First-principles data

crystal, space group, system, theory, remark, result
OH⁻-induced splitting of Y(OH)₂(H₂O)-OY(OH)₂(H₂O) (Y₂O₃ model cluster) at its Y–O bond under aqueous conditions, -, "3 extra explicit H2O, [etchant] = 1 M, hydrolysis pathway", ωB97M-V/SMD//B3LYP-D4, "this method missed its lab check; includes the metal's uptake of water; the metal may hold too few waters; forms with a further bridge, which can be much lower, were left out", "relative Gibbs energy of the post-reaction complex (25 °C, separated reactants as zero) -51.2 kJ/mol"
a-In-Zn-O (In:Zn = 1:3) containing an O_i defect, -, "site where the defect resides as a peroxide in charge state 0, first O coordinated by Zn (1.98, 2.04, 2.42 Å), second O by Zn (1.98, 2.04 Å), Fermi level at the conduction band minimum, relative to ½O₂", HSE, "a learned potential made the glass; not checked against measurements, and a related check on crystals missed; a single hole may be bound too weakly; one site in one model; includes a lasting rearrangement of the glass", formation energy of the defect in the -1 charge state 0.65 eV
ClF₃ adsorbed on the clean Pt(111) surface, -, "coverage 0.94 per nm², reacted: split into FCl (on Pt) and 2 × F (on Pt), 2 Cl-F bonds opened", rev-vdW-DF2, the same calculation in r2SCAN+rVV10 missed its lab check; other products may be lower, energy change on reactive adsorption of the gas-phase molecule (negative if exothermic) -3.00 eV
layered hexagonal (held flat) AlN with Be on 12.5% of the cation sites and Ge on 12.5% of the cation sites, -, "stress-free, one quasi-random Al36Be6Ge6N48 cell", DFT-LDA, not checked against measurements, total energy difference with respect to the wurtzite phase 259.9 meV per formula unit
amorphous MgAl₂O₄ network, -, "one H2 molecule, most stable site in a single supercell, center 2.65 Å from the nearest unperturbed host atom, shortest guest–host distance d(H–O) = 2.46 Å, static", r²SCAN+rVV10, a learned potential made the glass, largest harmonic wavenumber of the guest species with the host immobilized 4320 cm^-1; harmonic vibrational frequency of the guest's 2nd highest mode with the glass atoms frozen 470 cm^-1; 3rd highest harmonic normal-mode frequency of the gas species with the glass network fixed 430 cm^-1; harmonic wavenumber ν̃ of the 4th highest guest mode in a rigid glass matrix 370 cm^-1; harmonic wavenumber ν̃ of the 5th highest guest mode in a rigid glass matrix 260 cm^-1; harmonic wavenumber ν̃ of the 6th highest guest mode in a rigid glass matrix 210 cm^-1
gas-phase abstraction Co(Me-amd)2 + OH → Co(CH3NC(CH2)NCH3)(Me-amd) + H2O, -, "Me-amd: N,N'-dimethylacetamidinate", ωB97M-V//ωB97X-D3(BJ), -, Eckart tunnelling correction κ for the highest-energy TS at 100 °C 1; Eckart tunnelling correction κ for the highest-energy TS at 200 °C 1; Eckart tunnelling correction κ for the highest-energy TS at 300 °C 1; Eckart tunnelling correction κ for the highest-energy TS at 400 °C 1
bixbyite-structure In₂O₃(111) surface hydroxylated with 3.4 bridge-bonded OH per nm², -, "reaction O-Sn(tBu)(NMe2)2* + H2O → O-Sn(tBu)(NMe2)(OH)* + HNMe2 (co-reactant's ligand exchange; following O-H* + Sn(tBu)(NMe2)3 → O-Sn(tBu)(NMe2)2* + HNMe2; the grafted Sn is bonded to one O of the surface), 1.78 nm² supercell", RPBE//r²SCAN+rVV10, r2SCAN+rVV10 missed its lab check on barriers; a higher saddle may lie on the way, Ea from the adsorbed state 0.86 eV; TS energy vs. separated reactants 0.48 eV; ΔE‡_rev (adsorbed products) 0.46 eV
"Ca-Zr co-doped h-BN-like AlN (16.7% Ca, 16.7% Zr of cation sites), constrained to be planar", -, "wz (0001) in-plane lattice, ε∥ = +3%, 1 SQS, Al₃₂Ca₈Zr₈N₄₈", r²SCAN+rVV10, the same calculation in HSE06 missed its lab check, computed band gap (counting any defect levels) 0.95 eV
aqueous oxidation of the Si-H bond of Si(SiH₃)F₂-H (a cluster model of silicon) by H₂O₂ with HF, -, "+3 explicit H2O, [preassociated etchant] = 1 M, stepwise oxidation", ωB97M-V/SMD//B3LYP-D4, this method missed its lab check, "Gibbs free energy of association of the separated reactants into the reactant complex at 25 °C 20.6 kJ/mol; ΔG of the adduct intermediate with respect to the separate reactants at 25 °C 37.5 kJ/mol; TS2 free energy relative to the sum of the isolated reactants (H-O forms as Si-H and O-O break with H transfer, T = 25 °C) 84.9 kJ/mol; relative Gibbs energy of the post-reaction complex (25 °C, separated reactants as zero) -454.7 kJ/mol"
a-InGaZnO (In:Ga:Zn = 1:4:1), -, "Ga atom (with a share of the trapped electrons; neighbours O at 1.92 and 2.04 Å; nearest metal Zn at 2.68 Å; 2.22 Å from the defect) at an O vacancy holding one H (charge -1; as H on metal; the missing O was bonded to 1 In, 2 Ga and 1 Zn; nearest metals Zn at 2.1 Å, In at 2.2 Å, Ga at 2.2 Å, Ga at 2.8 Å and Zn at 3.1 Å)", LAK on r²SCAN geometries, "such values missed their lab check; a learned potential made the glass; it may ionize in a larger cell; metals trap two of the electrons, and in HSE06 such forms are almost never as stable as charge +1; the sign means little, as η is near 1", ⁷¹Ga NMR quadrupolar coupling parameter C_Q 34.3 MHz; quadrupole asymmetry parameter η 0.95
decomposition of SiCl₃N(C(CH₃)(NCH(CH₃)₂))(CH(CH₃)₂)* into SiCl₂N(C(CH₃)(NCH(CH₃)₂))(CH(CH₃)₂)* and Cl* on the Ni/Si termination of NiSi(010) (b < a < c axis convention), -, -, harmonic transition-state theory on r²SCAN+rVV10//rev-vdW-DF2, the same calculation in rev-vdW-DF2 missed its lab check on barriers, "300 °C reverse rate constant per site at unit coverages, log10(k/s⁻¹) -6.5; log10 of the reactive sticking coefficient at 300 °C 0.0"
cleavage of the Ge–Ge bond in GeH₂(GeH₃)-GeH₃ (Ge cluster model) by F⁻ in aqueous solution, -, "reactants plus 4 explicit H2O, etchant conc. 1 M, direct non-adduct route", ωB97M-V/C-PCM//B3LYP-D4, "this method missed its lab check; no saddle was found, so a constrained structure stands in for it", "free energy of TS1 (forming Ge-F, breaking Ge-Ge) relative to isolated reactants at 25 °C 138.9 kJ/mol; Gibbs energy at 25 °C of the second transition state, where the germanium–oxygen bond forms, referenced to infinitely separated reactants 137.8 kJ/mol"
a-Hf₀.₅Zr₀.₅O₂/a-SiO₂ stack, -, "O vacancy (charge 0; 3.1 Å into the amorphous SiO2 from the interface; nearest its centre are Si at 1.4 Å, Si at 1.4 Å and O at 2.2 Å) in a stack", PBEsol on HSE06 geometries, atoms' shifts narrowly missed their lab check; one small model of the interface, "defect-induced O 1s core-level binding energy shift (initial-state approximation, single atom at 3.3 Å from the defect centre, higher-valued of 2 groups there) 0.17 eV; defect-induced chemical shift of the oxygen 1s binding energy (initial state, one atom, lower-valued of 2 environments at 3.6 Å from the defect centre) -0.02 eV; defect-induced O 1s core-level binding energy shift (initial-state approximation, single atom at 3.6 Å from the defect centre, higher-valued of 2 groups there) 0.08 eV; initial-state Si 2p binding energy shift due to the defect, for a single atom 3.6 Å from the defect centre -0.03 eV; initial-state O 1s binding energy shift due to the defect, for a single atom 3.7 Å from the defect centre 0.01 eV"
amorphous In-Ga-O with In:Ga = 1:1, -, "O atom (bonded to 2 In and 2 Ga; 3.03 Å from the defect) at an O vacancy (charge +2; the missing O was bonded to 3 Ga; nearest metals Ga at 2.2 Å, Ga at 2.2 Å, Ga at 2.8 Å, Ga at 2.9 Å and Ga at 3.5 Å)", r²SCAN, "not checked against measurements; a learned potential made the glass; without the cell's charged background, about 0.2 eV higher per unit of positive charge; with the core hole its sign may differ", initial-state ΔBE(O 1s) vs. the O mean in the defect-free film 0.66 eV; initial-state ΔBE(O 1s) vs. the same atom without the defect 0.30 eV
Nb₄N₃, "I4/mmm, #139", "vacancy-assisted Os migration, substitutional on the Nb site, paired with V_Nb", r²SCAN, -, q_Bader(Os) at the transition state 0.25 e; m_Os at the TS 0 Bohr magnetons; relaxation volume ΔV_rel at the transition state -5.7 Å^3; closest Os-N contact in the saddle-point configuration 2.09 Å
amorphous phase of InGaZnO₄ (3 K/ps quench), -, "Zn atom (bonded to 4 O; to 5 O without the defect; 3.81 Å from the defect) at an O vacancy with one H 2.1 Å away (charge -1; as H on metal; the missing O was bonded to 2 In, 1 Ga and 1 Zn; the metals nearest to the vacant site are In at 1.3 Å, In at 2.1 Å, Ga at 2.3 Å, Zn at 2.7 Å and Ga at 3.4 Å)", HSE06 on r²SCAN geometries, "such values missed their lab check; a learned potential made the glass; metals trap two of the electrons, and in HSE06 such forms are almost never as stable as charge +1", ⁶⁷Zn quadrupolar coupling constant C_Q -24.4 MHz